Formula  System  Functional  Remark  Result
CuGaO₂(01-12) [R-3m]/CdSe(110) [F-43m] stack  -  r2SCAN+rVV10 with HSE06 band edges  -  barrier height for holes going from the film to the substrate -0.05 eV; barrier height for electrons going from the substrate to the film 1.00 eV
P42/ncm AuBr(001) on P-3m1 SrZn2As2(10-11)  -  r2SCAN+rVV10  -  interface separation energy 0.30 J/m2; shortest interatomic distance across the interface 3.14 Å; interfacial dipole 0.00 eV
Al₀.₅B₀.₅O₀.₃₃N₀.₇₈/Si stack  -  r2SCAN with hybrid band edges  a learned potential made the glass; this method failed its lab check  conduction-edge offset (barrier for electrons) 2.005 eV; valence-edge offset (barrier for holes) 2.148 eV
Pnma Ir2Si(010) on P3121 Te(10-10)  -  r2SCAN+rVV10  this method failed a lab check: work of separation  interface separation energy 2.02 J/m2
GdScO₃(100) [Pnma] covered by ZnS(110) [F-43m]  -  r2SCAN+rVV10  -  interface separation energy 1.28 J/m2; shortest interatomic distance across the interface 1.97 Å; interfacial dipole 1.32 eV
ZnTe(110) [F-43m]/CuGaTe₂(110) [I-42d] stack  -  r2SCAN+rVV10  -  barrier height for holes going from the film to the substrate -0.55 eV
CaO₂(001) [I4/mmm] covered by YbPd(110) [Pm-3m]  -  r2SCAN+rVV10  this method failed a lab check: work of separation  interface separation energy 4.98 J/m2
Lu₃Si₅ contact to 4H-SiC(000-1)  -  r2SCAN  -  areal energy density of the interface 1.29 J/m2
Ag₂O₃(110) [Fdd2] covered by BeO(10-10) [P6₃mc]  -  r2SCAN+rVV10  -  interface separation energy 0.87 J/m2; shortest interatomic distance across the interface 1.65 Å; interfacial dipole -0.52 eV
In(101) on WO2(111) (tugarinovite structure)  -  r2SCAN+rVV10  -  work of interfacial separation per unit area 0.95 J/m2; interfacial work of adhesion (bounded above by 2γ of the metal) 0.95 J/m2; contact angle θ 33 °; vertical distance across the interface 2.15 Å
CuPd(110)/ZrSiO₄(100) (zircon type) interface  -  r2SCAN+rVV10 with HSE06 band edges  -  φBn 2.28 eV
ScPd contact to GaAs(001)  -  r2SCAN with HSE06 band edges  this method failed its lab check  φBn 0.34 eV; φBp 0.88 eV
interstitial O at the C54-TiSi₂(311)/Si(111) interface  impurity sheet density 1.3×10¹⁴ cm⁻²  HSE06  an idealized interface; the same calculation in r2SCAN failed its lab check  electron injection barrier at the contact 0.33 eV; ΦBp 0.82 eV
RuB2 on 4H-SiC(0001)  -  r2SCAN  -  areal energy density of the interface 1.77 J/m2
Pnma CaZrO3(010) on Fm-3m Ag(100)  -  r2SCAN+rVV10  it rests on a soft mode; an idealized interface; this method failed its lab check  inverse areal capacitance of the interface with ions free to relax 0.7 m²/F; added EOT (electronic + ionic response) 0.2 Å
PdS(001) [P4₂/m]/PbF₄(001) [I4/mmm] stack  -  r2SCAN+rVV10 with HSE06 band edges  -  barrier height for holes going from the film to the substrate 2.82 eV; barrier height for electrons going from the substrate to the film -0.05 eV